crystal  case  functional  remark  result
amorphous HfO2 slab terminated by 6.7 F per nm²  reaction F* + HfCl4 → Cl* + HfFCl3 at a full inhibitor layer of aniline (bound by aniline → aniline*; 3.3 per nm²), less one molecule per cell,, slab cell with a surface area of 1.19 nm²  rev-vdW-DF2//r2SCAN+rVV10  not checked against measurements; one patch of a glass that a learned potential made; the slab has a lower form  transition-state energy (relative to the separated reactants) -0.99 eV; activation barrier (from the adsorbed state) 0.03 eV; shift of the transition-state energy by the inhibitor (inhibited less uninhibited surface, each at its best site) -0.16 eV; reaction energy (from the separated reactants to the adsorbed products) -1.82 eV; reaction energy (from the separated reactants to the separated products) -0.11 eV
amorphous SiO2 with 4.1 OH/nm²  reaction O-[C10H23Si]* + HfCl4 → O-HfCl3* + [C10H23Si]Cl at a full inhibitor layer of (dimethylamino)dimethyl(octyl)silane (bound by SiMe2(nOct)(NMe2) + H* → SiC10H23* + C2H7N; 2.8 per nm²), 10 Pa gas pressure, 1.45 nm² cell  transition-state theory on ωB97M-V//r2SCAN+rVV10  not checked against measurements; an unconfirmed saddle; one patch of a glass that a learned potential made; the slab has a lower form; with estimated vibrations  log10 of the net rate per site in s⁻¹, ignoring competing reactions (150 °C) -15.6; log10 of the net rate per site in s⁻¹, ignoring competing reactions (250 °C) -12.9; log10 of the net rate per site in s⁻¹, ignoring competing reactions (350 °C) -10.9
H/O/TiN(111) with a full O layer on the next-layer N sites and an H:O ratio of 1:3, H sitting on O  reaction O-H* + Ru(PhEt)(Et-chd) → O-Ru(Et-chd)(PhEt·H)* (Ru(PhEt)(Et-chd) = (1-ethyl-1,4-cyclohexadiene)(ethylbenzene)ruthenium), slab cell with a surface area of 0.93 nm²  r2SCAN+rVV10  the path runs on past a lower product  length of the new H-C bond in the product 1.17 Å; length of the new Ru-O bond in the product 2.21 Å
bare W(110)  reaction [C8H17S]* + MoCl5 → Cl* + [C8H17S]MoCl4 at a full inhibitor layer of 1-octanethiol (bound by OctSH → C8H17S* + ½ H2; 6.1 per nm²), 1.48 nm² cell, gas at 10 Pa  transition-state theory on rev-vdW-DF2//r2SCAN+rVV10  not checked against measurements; a higher saddle may lie on the way; from a constrained structure, not a true saddle; the top may be a constrained point on the way into the layer; with estimated vibrations  log10 of the reaction probability per collision (400 °C) -24.8
clean (0001) facet of Ru  inhibitor layer of pinacolborane (bound by HBpin → BC6H12O2* + ½ H2), slab cell with a surface area of 1.57 nm²  r2SCAN+rVV10  this method missed its lab check on layers' densities and losses  saturation coverage (until sites run out or further molecules gain over 1.3 eV less than the first) 2.5 molecules per nm²